Computed values

Formula & Case & Functional & Remark & ΔE vs. bulk m-phase (P21/c) and free H₂O at 0 K [meV per cation] \\
\hline
a free-standing (-111) film of 2 cation layers cut from monoclinic (P21/c) Hf0.5Zr0.5O2 & Hf and Zr in alternate planes, with 4 H2O taken up on each face per 44 Å² cell & LDA on r²SCAN+rVV10 geometries & not checked against measurements & -559.6 \\
m-ZrO₂ (010) slab in vacuum (P21/c, 6 cation layers) & H₂O adsorbed on both faces, 4 per 27 Å² on each & r²SCAN+rVV10 & not checked against measurements & -301.3 \\
m-HfO₂ (010) slab in vacuum (P21/c, 6 cation layers) & H₂O adsorbed on both faces, 1 per 26 Å² on each & LDA on r²SCAN+rVV10 geometries & not checked against measurements & 163.7 \\